DFT results

## Cr2OSeBr2 (Pmmn), external pressure of 1 GPa
DFT-HSE06 results
largest spin moment on one atom: 2.918 μB

## Cs3RbIr2Cl2Br10 (Pmm2), at 2 GPa
HSE12 results
remark: doubtful: the run may have ended in a false, metastable or unconverged electronic or spin state
largest spin moment on one atom: 0.746 μB